Calculated properties

| Crystal | Case | Method | Remark | log10 of the molecular desorption rate constant in s⁻¹ at 150 °C |
|---|---|---|---|---|
| clean TiN(100) surface | trimethylgallium adsorbed on a full inhibitor layer of butanethiol (bound by BuSH → C4H9S* + ½ H2; 5.6 per nm²), 1.78 nm² cell | transition-state theory on r2SCAN+rVV10 | not checked against measurements; its electronic state is in doubt; the reference layer relaxed to a lower form; with estimated vibrations | 12.9 |